Computed values

adsorbed (CH3)3In on a bare Cu2O(111) surface, molecular adsorbate, areal density 0.81 nm⁻²
functional: HSE06-D3//r2SCAN+rVV10
remark: not checked against measurements; partly dissociated, with a bond stretched by over 18%; the surface is metastable, as it has a lower form
E_ads (negative for stable adsorption): -2.30 eV

the gas-phase dissociative ionization e⁻ + ZrH2Cl → ZrH2 + Cl⁺ + 2 e⁻
functional: B2GP-PLYP-D3(BJ)//ωB97X-D3(BJ)
remark: not checked against measurements; a structure keeps a stray imaginary mode
0 K thermochemical threshold energy: 18.28 eV

initially bare Ge(100), with buckled dimers (p(2×2)), after adsorbing 1.6 HCl per nm², removal of one surface atom as GeCl(g), 1.28 nm² cell
functional: RPBE//r2SCAN+rVV10
remark: not checked against measurements; an upper bound
E_removal (easiest site found, any ligands from the surface): 3.62 eV

borophosphosilicate glass (Si28B6P4O75, B:P:Si = 3:2:14), one NH3 molecule, saddle-point configuration, bottleneck ring of one model cell (7 Si, 1 B, 1 P, 9 O), center-to-nearest-atom distance 2.09 Å in the undisturbed glass, minimum contact distance 2.24 Å (H···O)
functional: r2SCAN+rVV10
remark: the glass is a bond-switching model; a lower path may be missing
7th highest harmonic vibrational wavenumber of the guest in the rigid glass: 530 cm^-1
8th highest harmonic vibrational wavenumber of the guest in the rigid glass: 420 cm^-1
9th highest harmonic vibrational wavenumber of the guest in the rigid glass: 300 cm^-1
10th highest harmonic vibrational wavenumber of the guest in the rigid glass: 240 cm^-1
11th highest harmonic vibrational wavenumber of the guest in the rigid glass: 170 cm^-1

reaction Ti(CH2)* → Ti* + CH2* on Si-terminated TiSi(210) (axes b < c < a)
functional: rev-vdW-DF2
remark: this method missed its lab check
barrier height from the adsorbed reactant to the transition state: 0.59 eV

CH3CH2C* ⟶ CH3CHC* + H* at the Si-terminated (011) facet of PtSi (lattice constants b < a < c)
functional: r2SCAN+rVV10//rev-vdW-DF2
remark: the same calculation in rev-vdW-DF2 missed its lab check; the surface itself rearranges
barrier height from the adsorbed reactant to the transition state: 0.84 eV

Ar + Ga system (two neutral atoms in free space), lowest state found, a positive value means Ga is the positive end of the dipole
functional: scalar-relativistic r2SCAN
μ at 0.2 Å separation: 0.18 D
μ at 0.25 Å separation: -0.19 D
μ at 0.3 Å separation: -1.29 D
μ at 0.35 Å separation: -3.72 D
μ at 0.4 Å separation: -3.82 D
μ at 0.45 Å separation: -5.07 D

H + Cl system (two neutral atoms in free space), lowest state found, referenced to the free atoms
functional: scalar-relativistic MP2
remark: not checked against measurements
V(r = 0.6 Å): 31.03 eV
V(r = 0.7 Å): 14.79 eV
V(r = 0.8 Å): 5.524 eV
V(r = 0.9 Å): 0.306 eV
V(r = 1 Å): -2.529 eV
V(r = 1.1 Å): -3.949 eV

o-HfO2 (Pca2₁, polar) with 3.12% of O sites vacant and uncompensated, (111) film at -2% biaxial strain, Hf32O62 cell, uniform polarization reversal with oxygen crossing the cation planes, through Pbcm
functional: r2SCAN+rVV10
average anion displacement relative to the cations: 0.654 Å
average dynamical charge per anion along the switching path: -2.05 e

third intermediate in the aqueous cleavage of the Si-N bond of SiF-NH at a corner of the cage Si4(NH)6, whose other corners bear H (a cluster model of silicon nitride) by water (helped by H3PO4), 3 further explicit waters, etchant at 1 mol/L, associative path; at this point: adduct
functional: ωB97M-V/SMD//B3LYP-D4
Wiberg index of the scissile Si–N bond to the leaving group: 0.56
intrinsic atomic orbital partial charge on the central silicon atom: 1.83 e
q_IAO(leaving N): -0.98 e
Si–O Wiberg index for the newly created bond: 0.73

the reaction MoO(NH2)Cl3* → MoOCl3* + NH2* on Mo/N-terminated β-Mo2N(001)
functional: harmonic transition-state theory on rev-vdW-DF2
remark: this method missed its lab check on barriers
log10 of the forward rate constant in s⁻¹ at 200 °C: 4.2
log10 of the forward rate constant in s⁻¹ at 300 °C: 5.8
log10 of the forward rate constant in s⁻¹ at 400 °C: 6.9
log10 kb (s⁻¹ per site, unit coverages) at 300 °C: 3.8

alpha-quartz SiO2 (space group P3221), Fe on Si's site, charge 0, spin 2, about C2 symmetry, nucleus: Si with 4 O at 1.61 to 1.62 Å, 3.13 Å from the atom with the most spin, mean of 2 alike
functional: hybrid DFT (HSE06)
remark: the isotropic part lacks core polarization
eigenvalue of A(²⁹Si) closest to zero: -5.20 MHz
middle principal silicon-29 HFC value by magnitude: -5.48 MHz
²⁹Si A-tensor eigenvalue of greatest magnitude: -8.00 MHz

gas-phase dissociative electron attachment e⁻ + SnMe(OH)3 → Sn(OH)3⁻ + CH3
functional: B2GP-PLYP-D3(BJ)//ωB97X-D3(BJ)
remark: not checked against measurements
0 K thermochemical threshold energy: -0.14 eV

bixbyite indium sesquioxide, substitutional S impurity at the O site, charge +1, spin 1/2, about C1 symmetry, nucleus: O with 4 In at 2.23 to 2.34 Å and 1 S at 2.38 Å, 2.38 Å from the atom with the most spin
functional: PBEsol on HSE06 geometries
remark: this charge is never the stable one
isotropic part of the ¹⁷O hyperfine tensor: -67.5 MHz
oxygen-17 anisotropic hyperfine constant b, defined by A∥ = a + 2b: -52.8 MHz
¹⁷O quadrupolar coupling constant CQ: -4.42 MHz
integrated spin magnetization in the atom's Voronoi volume: 0.339 electrons

single rhenium atom on free-standing graphene with a triple vacancy
functional: rev-vdW-DF2 on r2SCAN+rVV10 geometries
remark: the same calculation in r2SCAN+rVV10 missed its lab check
energy of the most strongly bound site measured from the adatom state on the pristine sheet: -9.24 eV
saddle-point energy for permeation through the sheet, relative to an adatom on the pristine sheet: -8.88 eV

fluorinated m-HfO2(-111), F areal density 18.3 × 10¹⁴ cm⁻², ligand transfer F* + BBr3 → Br* + BFBr2, which hands Br to a top Hf atom (originally bonded to 5 F and 3 O), in-plane supercell area: 1.31 nm2
functional: r2SCAN+rVV10
remark: this method missed its lab check on barriers; a lower path may exist; a surface atom is also pulled from its site; the starting site has a lower form; the surface is metastable, as it has a lower form
Ea from the adsorbed state: 0.87 eV
saddle-point energy relative to the separated reactants: 0.41 eV
reverse barrier from the adsorbed products: 0.56 eV